Calculated properties

With DFT-r2SCAN, we obtain for an O atom (bonded to 3 In and 1 Ga; 3.04 Å from the defect) at interstitial H (charge +1; as a hydroxyl; nearest metals In at 2.6 Å, In at 2.6 Å, In at 2.8 Å, In at 2.9 Å and In at 3.1 Å) in In-Ga-Zn oxide (amorphous, 3:1:1 metal atomic ratio) (remark: not checked against measurements; a learned potential made the glass; without the cell's charged background, about 0.2 eV higher per unit of positive charge; with the core hole its sign may differ) an initial-state O 1s binding-energy shift (relative to its element's mean in the defect-free film) of 0.09 eV and an initial-state O 1s binding-energy shift (relative to the same atom without the defect) of 0.06 eV.
With DFT-r2SCAN, we obtain for an O atom (bonded to 1 In and 2 Ga; 2.76 Å from the defect) at an O vacancy holding two H (charge +2; as one H on metal and a hydroxyl; the missing O was bonded to 1 In and 2 Ga; nearest metals Ga at 1.6 Å, Ga at 2.0 Å, In at 2.6 Å, Ga at 3.2 Å and Ga at 3.3 Å) in In-Ga-Zn oxide (amorphous, 1:4:1 metal atomic ratio) (remark: not checked against measurements; a learned potential made the glass; without the cell's charged background, about 0.2 eV higher per unit of positive charge; with the core hole its sign may differ) an initial-state O 1s binding-energy shift (relative to its element's mean in the defect-free film) of 0.19 eV and an initial-state O 1s binding-energy shift (relative to the same atom without the defect) of 0.00 eV.
Calculations on an O atom (bonded to 1 In, 1 Ga and 1 Zn; 3.44 Å from the defect) at interstitial H (charge -1; as H on metal; nearest metals In at 1.8 Å, Ga at 3.0 Å, Ga at 3.0 Å, In at 3.0 Å and Zn at 3.1 Å) in a-InGaZnO4 at a low density of 4.75 g/cm³ with DFT-r2SCAN (remark: not checked against measurements; a learned potential made the glass; usually not the lowest form at this charge; without the cell's charged background, about 0.2 eV higher per unit of positive charge; with the core hole its sign may differ) yield an initial-state O 1s binding-energy shift (relative to its element's mean in the defect-free film) of -0.47 eV and an initial-state O 1s binding-energy shift (relative to the same atom without the defect) of -0.08 eV.
With DFT-r2SCAN, we obtain for an O atom (bonded to 3 In and 1 Zn; 2.24 Å from the defect) at interstitial H (charge +1; as a hydroxyl; nearest metals Zn at 2.3 Å, Zn at 2.4 Å, Zn at 2.4 Å, In at 2.5 Å and Ga at 3.0 Å) in In-Ga-Zn oxide (amorphous, 4:2:3 metal atomic ratio) (remark: not checked against measurements; a learned potential made the glass; without the cell's charged background, about 0.2 eV higher per unit of positive charge; with the core hole its sign may differ) an initial-state O 1s binding-energy shift (relative to its element's mean in the defect-free film) of -0.20 eV and an initial-state O 1s binding-energy shift (relative to the same atom without the defect) of 0.02 eV.
With DFT-r2SCAN, we obtain for an O atom (bonded to 1 In and 2 Ga; 2.40 Å from the defect) at interstitial H (charge -1; as a hydroxyl; nearest metals Zn at 2.3 Å, Zn at 2.6 Å, Zn at 2.6 Å, In at 2.7 Å and Ga at 3.0 Å) in In-Ga-Zn oxide (amorphous, 5:1:3 metal atomic ratio) (remark: not checked against measurements; a learned potential made the glass; it may ionize in a larger cell; metals trap two of the electrons, and in HSE06 such forms are almost never as stable as charge +1; without the cell's charged background, about 0.2 eV higher per unit of positive charge; with the core hole its sign may differ) an initial-state O 1s binding-energy shift (relative to its element's mean in the defect-free film) of 0.55 eV and an initial-state O 1s binding-energy shift (relative to the same atom without the defect) of 0.02 eV.
Calculations on an O atom (bonded to 1 In and 3 Zn; 3.43 Å from the defect) at interstitial H (charge -1; as a hydroxyl; nearest metals Zn at 2.4 Å, Ga at 2.4 Å, Zn at 2.6 Å, Ga at 2.9 Å and Zn at 3.2 Å) in In-Ga-Zn oxide (amorphous, 1:3:6 metal atomic ratio) with DFT-r2SCAN (remark: not checked against measurements; a learned potential made the glass; it may ionize in a larger cell; metals trap two of the electrons, and in HSE06 such forms are almost never as stable as charge +1; without the cell's charged background, about 0.2 eV higher per unit of positive charge; with the core hole its sign may differ) yield an initial-state O 1s binding-energy shift (relative to its element's mean in the defect-free film) of 0.18 eV and an initial-state O 1s binding-energy shift (relative to the same atom without the defect) of -0.12 eV.
With DFT-r2SCAN, we obtain for an O atom (bonded to 4 In; 2.72 Å from the defect) at an O vacancy (charge +2; the missing O was bonded to 4 In; nearest metals In at 2.3 Å, In at 2.3 Å, In at 2.3 Å, In at 2.5 Å and In at 3.3 Å) in a-In-Zn-O (cation ratio In:Zn = 1:1) (remark: not checked against measurements; a learned potential made the glass; the structure isn't a minimum in HSE06; includes a lasting rearrangement of the glass; without the cell's charged background, about 0.2 eV higher per unit of positive charge; with the core hole its sign may differ) an initial-state O 1s binding-energy shift (relative to its element's mean in the defect-free film) of -0.53 eV and an initial-state O 1s binding-energy shift (relative to the same atom without the defect) of -0.50 eV.
Calculations on an O atom (bonded to 3 Ga; 3.09 Å from the defect) at an O vacancy (charge +2; the missing O was bonded to 3 Ga; nearest metals Ga at 2.0 Å, Ga at 2.2 Å, Ga at 2.4 Å, Zn at 3.1 Å and Ga at 3.1 Å) in a-Ga-Zn-O (cation ratio Ga:Zn = 2:1) with DFT-r2SCAN (remark: not checked against measurements; a learned potential made the glass; without the cell's charged background, about 0.2 eV higher per unit of positive charge; with the core hole its sign may differ) yield an initial-state O 1s binding-energy shift (relative to its element's mean in the defect-free film) of 0.56 eV and an initial-state O 1s binding-energy shift (relative to the same atom without the defect) of 0.29 eV.
With DFT-r2SCAN, we obtain for an O atom (bonded to 3 Ga; 2.91 Å from the defect) at an O vacancy (charge 0; the missing O was bonded to 3 Ga; nearest metals Ga at 1.4 Å, Ga at 1.5 Å, Ga at 2.3 Å, Ga at 3.2 Å and Ga at 3.6 Å) in glassy Ga2O3 (remark: not checked against measurements; a learned potential made the glass; with the core hole its sign may differ) an initial-state O 1s binding-energy shift (relative to its element's mean in the defect-free film) of -1.10 eV and an initial-state O 1s binding-energy shift (relative to the same atom without the defect) of -0.51 eV.
Calculations on an O atom (bonded to 3 Ga; 3.22 Å from the defect) at an O vacancy (charge 0; the missing O was bonded to 2 In and 1 Ga; nearest metals In at 1.8 Å, In at 2.3 Å, Ga at 3.0 Å, Ga at 3.1 Å and Ga at 3.3 Å) in a-In-Ga-O (cation ratio In:Ga = 1:1) with DFT-r2SCAN (remark: not checked against measurements; a learned potential made the glass; with the core hole its sign may differ) yield an initial-state O 1s binding-energy shift (relative to its element's mean in the defect-free film) of 0.28 eV and an initial-state O 1s binding-energy shift (relative to the same atom without the defect) of -0.06 eV.
Calculations on an O atom (bonded to 2 In and 2 Zn; 3.24 Å from the defect) at interstitial H (charge -1; as a hydroxyl; nearest metals Zn at 2.4 Å, In at 2.4 Å, In at 2.8 Å, Zn at 3.0 Å and In at 3.0 Å) in a-In-Zn-O (cation ratio In:Zn = 1:2) with DFT-r2SCAN (remark: not checked against measurements; a learned potential made the glass; it may ionize in a larger cell; metals trap two of the electrons, and in HSE06 such forms are almost never as stable as charge +1; without the cell's charged background, about 0.2 eV higher per unit of positive charge; with the core hole its sign may differ) yield an initial-state O 1s binding-energy shift (relative to its element's mean in the defect-free film) of -0.12 eV and an initial-state O 1s binding-energy shift (relative to the same atom without the defect) of 0.09 eV.
With DFT-r2SCAN, we obtain for interstitial H (charge +1) in a-In-Ga-O (cation ratio In:Ga = 1:2) (remark: not checked against measurements; a learned potential made the glass; without the cell's charged background, about 0.2 eV higher per unit of positive charge; with the core hole its sign may differ; some sites include a lasting rearrangement of the glass) an initial-state O 1s binding-energy shift (averaged over the O other than a hydroxyl's within 4 Å of the defect, relative to the same atoms without it, mean over 8 sites) of 0.08 eV, an initial-state O 1s binding-energy shift (averaged over the O other than a hydroxyl's within 4 Å of the defect, relative to the same atoms without it, lowest of 8 sites) of -0.01 eV and an initial-state O 1s binding-energy shift (averaged over the O other than a hydroxyl's within 4 Å of the defect, relative to the same atoms without it, highest of 8 sites) of 0.20 eV.
Calculations on an O atom (bonded to 2 In and 2 Ga; 2.41 Å from the defect) at an O vacancy (charge 0; the missing O was bonded to 1 In and 3 Ga; nearest metals Ga at 1.3 Å, In at 2.2 Å, Ga at 2.4 Å, Ga at 3.0 Å and In at 3.5 Å) in a-In-Ga-O (cation ratio In:Ga = 1:5) with DFT-r2SCAN (remark: not checked against measurements; a learned potential made the glass; with the core hole its sign may differ) yield an initial-state O 1s binding-energy shift (relative to its element's mean in the defect-free film) of 0.54 eV and an initial-state O 1s binding-energy shift (relative to the same atom without the defect) of 0.14 eV.
With DFT-r2SCAN, we obtain for an O atom (bonded to 2 In and 1 Ga; 3.45 Å from the defect) at an O vacancy holding two H (charge +2; as one H on metal and a hydroxyl; the missing O was bonded to 2 In, 1 Ga and 1 Zn; nearest metals Ga at 1.7 Å, In at 2.2 Å, Zn at 2.6 Å, In at 2.7 Å and Ga at 3.7 Å) in In-Ga-Zn oxide (amorphous, 1:3:2 metal atomic ratio) (remark: not checked against measurements; a learned potential made the glass; without the cell's charged background, about 0.2 eV higher per unit of positive charge; with the core hole its sign may differ) an initial-state O 1s binding-energy shift (relative to its element's mean in the defect-free film) of 0.02 eV and an initial-state O 1s binding-energy shift (relative to the same atom without the defect) of 0.04 eV.
With DFT-r2SCAN, we obtain for an O atom (bonded to 2 In and 2 Zn; 3.74 Å from the defect) at an O vacancy (charge 0; the missing O was bonded to 3 In; nearest metals In at 1.7 Å, In at 1.9 Å, In at 2.3 Å, In at 3.1 Å and Ga at 3.3 Å) in In-Ga-Zn oxide (amorphous, 2:1:1 metal atomic ratio) (remark: not checked against measurements; a learned potential made the glass; with the core hole its sign may differ) an initial-state O 1s binding-energy shift (relative to its element's mean in the defect-free film) of 0.38 eV and an initial-state O 1s binding-energy shift (relative to the same atom without the defect) of -0.16 eV.
Calculations on an O atom (bonded to 1 In, 1 Ga and 1 Zn; to 2 In, 1 Ga and 1 Zn without the defect; 2.60 Å from the defect) at an O vacancy holding two H (charge +2; as one H on metal and a hydroxyl; the missing O was bonded to 2 In and 1 Ga; nearest metals Ga at 1.7 Å, In at 2.1 Å, Zn at 3.2 Å, In at 3.3 Å and Zn at 3.4 Å) in amorphous In-Ga-Zn oxide (In:Ga:Zn = 5:1:6) with DFT-r2SCAN (remark: not checked against measurements; a learned potential made the glass; without the cell's charged background, about 0.2 eV higher per unit of positive charge; with the core hole its sign may differ) yield an initial-state O 1s binding-energy shift (relative to its element's mean in the defect-free film) of 0.77 eV and an initial-state O 1s binding-energy shift (relative to the same atom without the defect) of -0.24 eV.
Calculations on an O atom (bonded to 1 In, 1 Ga and 1 Zn; 3.65 Å from the defect) at interstitial H (charge -1; as a hydroxyl; nearest metals Zn at 2.3 Å, Ga at 2.4 Å, Zn at 2.7 Å, In at 2.8 Å and Ga at 2.8 Å) in In-Ga-Zn oxide (amorphous, 3:1:2 metal atomic ratio) with DFT-r2SCAN (remark: not checked against measurements; a learned potential made the glass; it may ionize in a larger cell; metals trap two of the electrons, and in HSE06 such forms are almost never as stable as charge +1; includes a lasting rearrangement of the glass; without the cell's charged background, about 0.2 eV higher per unit of positive charge; with the core hole its sign may differ) yield an initial-state O 1s binding-energy shift (relative to its element's mean in the defect-free film) of -0.30 eV and an initial-state O 1s binding-energy shift (relative to the same atom without the defect) of 0.00 eV.
With DFT-r2SCAN, we obtain for an O atom (bonded to 4 Zn; to 1 In and 3 Zn without the defect; 2.78 Å from the defect) at interstitial H (charge -1; as a hydroxyl; nearest metals Zn at 2.2 Å, Zn at 2.7 Å, In at 2.7 Å, Zn at 2.7 Å and Zn at 2.8 Å) in In-Ga-Zn oxide (amorphous, 1:1:4 metal atomic ratio) (remark: not checked against measurements; a learned potential made the glass; it may ionize in a larger cell; metals trap two of the electrons, and in HSE06 such forms are almost never as stable as charge +1; without the cell's charged background, about 0.2 eV higher per unit of positive charge; with the core hole its sign may differ) an initial-state O 1s binding-energy shift (relative to its element's mean in the defect-free film) of -0.38 eV and an initial-state O 1s binding-energy shift (relative to the same atom without the defect) of -0.34 eV.
With DFT-r2SCAN, we obtain for an O atom (bonded to 4 In; 3.27 Å from the defect) at interstitial H (charge +1; as a hydroxyl; nearest metals Ga at 2.4 Å, In at 2.6 Å, In at 2.9 Å, In at 3.1 Å and In at 3.3 Å) in In-Ga-Zn oxide (amorphous, 10:1:1 metal atomic ratio) (remark: not checked against measurements; a learned potential made the glass; includes a lasting rearrangement of the glass; without the cell's charged background, about 0.2 eV higher per unit of positive charge; with the core hole its sign may differ) an initial-state O 1s binding-energy shift (relative to its element's mean in the defect-free film) of 0.01 eV and an initial-state O 1s binding-energy shift (relative to the same atom without the defect) of 0.00 eV.
With DFT-r2SCAN, we obtain for an O atom (bonded to 3 In and 1 Ga; 2.56 Å from the defect) at interstitial H (charge -1; as a hydroxyl; nearest metals Ga at 2.4 Å, In at 2.6 Å, In at 2.6 Å, In at 2.6 Å and In at 2.9 Å) in In-Ga-Zn oxide (amorphous, 2:2:1 metal atomic ratio) (remark: not checked against measurements; a learned potential made the glass; it may ionize in a larger cell; metals trap two of the electrons, and in HSE06 such forms are almost never as stable as charge +1; without the cell's charged background, about 0.2 eV higher per unit of positive charge; with the core hole its sign may differ) an initial-state O 1s binding-energy shift (relative to its element's mean in the defect-free film) of 0.01 eV and an initial-state O 1s binding-energy shift (relative to the same atom without the defect) of -0.41 eV.
Calculations on an O atom (neighbours Ga at 1.89 Å (which has 3 O), Zn at 1.98 Å (4 O), Zn at 2.07 Å (4 O), In at 2.27 Å (6 O); 2.43 Å from the defect) at an O vacancy (charge 0; the missing O was bonded to 2 Ga and 1 Zn; nearest metals Ga at 1.4 Å, Ga at 1.4 Å, Zn at 2.1 Å, In at 3.1 Å and Zn at 3.2 Å) in In-Ga-Zn oxide (amorphous, 1:1:2 metal atomic ratio) with DFT-r2SCAN (remark: not checked against measurements; a learned potential made the glass; with the core hole its sign may differ) yield an initial-state O 1s binding-energy shift (relative to its element's mean in the defect-free film) of 0.45 eV and an initial-state O 1s binding-energy shift (relative to the same atom without the defect) of 0.75 eV.
With DFT-r2SCAN, we obtain for an O atom (bonded to 4 In; 2.44 Å from the defect) at interstitial H (charge -1; as a hydroxyl; nearest metals In at 2.6 Å, Ga at 2.6 Å, In at 2.8 Å, In at 2.8 Å and In at 3.1 Å) in a-In-Ga-O (cation ratio In:Ga = 3:1) (remark: not checked against measurements; a learned potential made the glass; it may ionize in a larger cell; metals trap two of the electrons, and in HSE06 such forms are almost never as stable as charge +1; includes a lasting rearrangement of the glass; without the cell's charged background, about 0.2 eV higher per unit of positive charge; with the core hole its sign may differ) an initial-state O 1s binding-energy shift (relative to its element's mean in the defect-free film) of 0.13 eV and an initial-state O 1s binding-energy shift (relative to the same atom without the defect) of 0.22 eV.